amorphous Al2O3 surface bearing 7.2 OH groups per nm², reaction [C6H6N]* + HfCl4 → Cl* + [C6H6N]HfCl3 at a full inhibitor layer of aniline (bound by aniline + OH* → C6H6N* + H2O; 4.5 per nm²), 1.11 nm² surface unit cell
functional: optB88-vdW//r2SCAN+rVV10
remark: not checked against measurements; from a constrained structure, not a true saddle; one patch of a glass that a learned potential made; the constraint may raise the top; the slab has a lower form; the true top may be higher
energy of the transition state with respect to the separated reactants: 1.84 eV
activation energy from the adsorbed state: 2.30 eV

amorphous SiO2 surface bearing 4.1 OH groups per nm², reaction O-H* + Hf(NMe2)4 → O-Hf(NMe2)3* + HNMe2 (Hf(NMe2)4 = tetrakis(dimethylamido)hafnium) at a full inhibitor layer of dichlorodimethylsilane (bound by SiMe2Cl2 + H* → SiC2H6Cl* + HCl; 2.8 per nm²), 1.45 nm² surface unit cell
functional: rev-vdW-DF2//r2SCAN+rVV10
remark: not checked against measurements; from a constrained structure, not a true saddle; one patch of a glass that a learned potential made; the slab has a lower form
energy of the transition state with respect to the separated reactants: -0.31 eV
activation energy from the adsorbed state: 0.30 eV